DFT results

Compound & Space group & System & Functional & Remark & Result \\
\hline
iron(II) chromate (FeCrO$_4$) & Cmmm, No. 65 & - & r2SCAN+U & - & volume 9.8 Å³/atom \\
ordered Cs$_{0.8}$K$_{0.2}$Au & R-3m, No. 166 & - & GGA-PBE & - & density ρ 5.31 g/cm^3; energy relative to the most stable decomposition products 18 meV per atom; cohesion energy 2.19 eV atom⁻¹ \\
HfRe$_2$ & P6$_3$/mmc, No. 194 & - & r2SCAN meta-GGA & - & density ρ 17.83 g/cm^3; energy relative to the most stable decomposition products -127 meV per atom; cohesion energy 7.59 eV atom⁻¹; DOS at the Fermi level 0.67 per eV per atom \\
NiCoO(PO4) & C2/c & - & r2SCAN+U & - & E$_f$ -1.78 eV atom⁻¹ \\
BrCaCuO$_2$ & Cmmm, No. 65 & - & r2SCANh & - & volume 17.7 Å³/atom \\
ε-FeO(OH) & Pmn21 & - & spin-polarised G0W0@HSE06 & - & onset of empty d states above E$_C$ in HSE06-based G0W0 0.00 eV \\
Fe$_2$Mn$_4$Na$_5$Sb$_6$ & P1, No. 1 & - & r2SCAN meta-GGA & - & largest site-resolved magnetic moment 4.17 μB; μ$_{0M}$ 0.00 T; lowest energy among non-FM spin configurations, referenced to FM -202 meV per magnetic atom \\
SrPdZn & Pnma & - & r2SCAN meta-GGA & - & net magnetization 0.00 μB/atom \\
Br$_6$Co$_2$Cr & Pnnm, No. 58 & transition: Néel & r2SCAN+U+rVV10 fit to orders, Monte Carlo & - & Néel temperature from energy mapping 103 K \\
Fe$_4$HTi$_4$ & I4/mmm, No. 139 & - & r2SCAN meta-GGA & - & volume 12.3 Å³/atom \\
AcMoO$_3$ & Pnma, No. 62 & - & r2SCAN+U & - & largest site-resolved magnetic moment 1.68 μB; μ$_{0M}$ 0.00 T; lowest energy among non-FM spin configurations, referenced to FM -116 meV per magnetic atom \\
B$_8$PRu$_6$ & Cm, No. 8 & - & r2SCAN meta-GGA & - & density ρ 8.08 g/cm^3; cohesion energy 6.32 eV atom⁻¹; DOS at the Fermi level 0.34 per eV per atom \\
BeMnZr & Cmcm, No. 63 & double counting: fixed, kelvin: 600 & PBEsol+DMFT at 600 K with a fixed double counting, paramagnetic & - & PM-state E$_{gap}$ (DMFT) 0.0 eV; correlation-induced mass enhancement calculated with DMFT 1.7; Sommerfeld parameter γ per f.u. in dynamical mean-field theory (DMFT) 14.9 mJ/(mol K²); maximum single-axis long-lived local moment of the paramagnetic phase from DMFT 1.1 μB; largest instantaneous local magnetic moment along one axis from DMFT 2.36 μB \\
Br$_7$SbSe$_2$ & P2$_1$/m, No. 11 & - & r2SCAN+D4 & - & density ρ 4.36 g/cm^3; energy relative to the most stable decomposition products 95 meV per atom \\
Y2Ta7Ru3B8 & Pmmm & - & GGA-PBE & - & volume 12.8 Å³/atom \\
Ni$_3$SeSi & P2$_1$/m, No. 11 & - & r2SCAN+rVV10 & the magnetic order is undecided & net magnetization 0.09 μB/atom \\